First-principles data

formula; system; method; theoretical minimum direct energy gap [eV]
6H-MgRbF3; -1.2% (0001) biaxial strain; PBEsol; 6.978